Computed values

crystal & space group & functional & remark & result \\
\hline
Ac$_{4}$N$_{2}$O$_{2}$Se & C2/m, no. 12 & r²SCAN & - & hole effective mass m$_{h}$* harmonically averaged over directions 0.764 m_0; maximum zone-centre phonon frequency ω$_{max}$ of the modelled cell 500.3 cm-1 \\
H$_{2}$HfSe & R$\bar{3}$m, no. 166 & r2SCAN+rVV10 & - & hole effective mass m$_{h}$* harmonically averaged over directions 0.563 m_0 \\
BaLuAgSe3 & Cmcm & WC & - & hole effective mass m$_{h}$* harmonically averaged over directions 0.368 m_0 \\
Na$_{2}$S$_{2}$Se$_{2}$SiZn & Fmm2, no. 42 & r2SCAN-L & doubtful & hole effective mass m$_{h}$* harmonically averaged over directions 0.967 m_0 \\
HfO$_{8}$Si$_{2}$Sn & Cmm2, no. 35 & PBEsol & - & hole effective mass m$_{h}$* harmonically averaged over directions 1.752 m_0; Hill-averaged shear modulus G$_{H}$ 132.8 GPa; Hill Young's modulus E$_{H}$ 335.5 GPa; Poisson's ratio (Hill) 0.264; longitudinal wave speed c$_{L}$ in a polycrystal 7.867 km/s \\
Mn$_{2}$OSe & I$\bar{4}$2d, no. 122 & r²SCAN & not the ground state; doubtful: the gap is so narrow that the bands may be inverted & hole effective mass m$_{h}$* harmonically averaged over directions 0.196 m_0 \\
Br$_{3}$FH$_{2}$I$_{3}$Sc$_{3}$ & Cm, no. 8 & rVV10 & doubtful & hole effective mass m$_{h}$* harmonically averaged over directions 0.798 m_0 \\
actinium copper fluoride (AcCuF$_{6}$) & C2/m, no. 12 & r²SCAN & doubtful & hole effective mass m$_{h}$* harmonically averaged over directions 2.573 m_0 \\
AlNbO$_{4}$ (aluminum niobate) & I4$_{1}$md, no. 109 & mBJ & - & hole effective mass m$_{h}$* harmonically averaged over directions 1.998 m_0 \\
silver copper fluoride (AgCuF$_{6}$) & P312, no. 149 & HSE06 & - & hole effective mass m$_{h}$* harmonically averaged over directions 1.541 m_0; Hill-averaged shear modulus G$_{H}$ 40.98 GPa; Hill Young's modulus E$_{H}$ 103.9 GPa; elastic modulus C$_{11}$ 107.2 GPa; elastic modulus C$_{12}$ 44.55 GPa; elastic modulus C$_{13}$ 60.20 GPa \\
ordered HfSe$_{2}$I$_{0.5}$Br$_{1.5}$ & P1, no. 1 & r2SCAN+D3(BJ) & - & hole effective mass m$_{h}$* harmonically averaged over directions 1.844 m_0; maximum zone-centre phonon frequency ω$_{max}$ of the modelled cell 317.6 cm-1; energy of mixing ΔE$_{mix}$ (reference states: HfSe$_{2}$I$_{2}$ and HfSe$_{2}$Br$_{2}$, both in space group C2/m) 6.352 meV atom⁻¹ \\
calcium tin selenide (CaSn$_{2}$Se$_{3}$) & P$\bar{3}$m1, no. 164 & r²SCAN & - & hole effective mass m$_{h}$* harmonically averaged over directions 0.171 m_0 \\